Simulation summary

| compound | space group | experiment | method | energy of formation [eV per atom] |
|---|---|---|---|---|
| ThBN | Cmcm | - | r2SCAN meta-GGA | -1.34 |
| MgAg2GeS4 | Pc, monoclinic | - | HSE06 hybrid DFT | -0.66 |
| Pb7Na | Fm-3m, cubic | - | r2SCAN meta-GGA | -0.08 |
| La3CSb | P6_3/mmc, hexagonal | - | r2SCAN meta-GGA | -0.77 |
| Pt2Se3 | C2/m, monoclinic | - | r2SCAN meta-GGA | -0.29 |
| AlGa4Co | I4/mcm, tetragonal | - | r2SCAN meta-GGA | -0.14 |
| Ti3IrO | Cmcm | - | r2SCAN meta-GGA | -1.60 |
| MgK2GeTe4 | I-42m, tetragonal | - | HSE06 hybrid DFT | -0.82 |
| Zn5Ca2Ge | P2_1/m, monoclinic | - | r2SCAN meta-GGA | -0.35 |
| Ba3PbCl4F4 | P4mm | - | rev-vdW-DF2 | -3.09 |
| GaBeCuSe3 | I-42d, tetragonal | - | r2SCAN meta-GGA | -0.67 |
| BiCa | P6_3/mmc, hexagonal | - | r2SCAN+rVV10 | -0.94 |
| Ga2Sc2La2O | I4/mmm, tetragonal | - | r2SCAN meta-GGA | -1.44 |
| Te3SeO8 | P-1 | - | r2SCAN+rVV10 | -1.04 |
| ZnNd2BaO5 | I4/mcm, tetragonal | - | r2SCAN meta-GGA | -3.04 |
| Ti2ZnMgO6 | R3, rhombohedral | - | r2SCAN meta-GGA | -2.95 |
| Cs3TmS3 | C2/m | - | r2SCAN+rVV10 | -1.74 |
| Ti3GeO8 | P2/m, monoclinic | - | HSE06 hybrid DFT | -2.80 |
| SnTi2O6 | P-31m, trigonal | - | B3LYP | -2.74 |
| zinc-blende HgTe | - | formation enthalpy -7.6 kcal/mol (298 K) | HSE06+D3 | -0.20 |
| SnLiK | Cmcm, orthorhombic | - | r2SCAN meta-GGA | -0.25 |
| Ni2Th4C5 | Pmmm, orthorhombic | - | r2SCAN meta-GGA | -0.38 |
| Th4BS3 | Cmmm, orthorhombic | - | r2SCAN meta-GGA | -1.66 |
| Li2GeTe3 | Cmc2_1, orthorhombic | - | r2SCAN+rVV10 | -0.58 |